DFT results

Si₂GeO₆ (C2, #5) | rigid-ion Morse (force field) | volume: 13.7 Å³ per atom